Calculated properties

* amorphous InGaZnO₄ quenched at 270 K/ps, O atom (neighbours Zn at 1.90 Å (which has 3 O), Zn at 2.03 Å (4 O), In at 2.15 Å (3 O), Zn at 2.19 Å (5 O); 2.53 Å from the defect) at an O vacancy (charge +1; the missing O was bonded to 1 In and 3 Zn; nearest metals In at 1.6 Å, Zn at 1.9 Å, Zn at 2.3 Å, Zn at 2.4 Å and Ga at 3.6 Å): r2SCAN meta-GGA (remark: a learned potential made the glass; this form is never the stable one in HSE06) spin-up minus spin-down s-electron count in the atomic PAW sphere 0.005 electrons, on-site p spin magnetisation within the PAW radius 0.081 electrons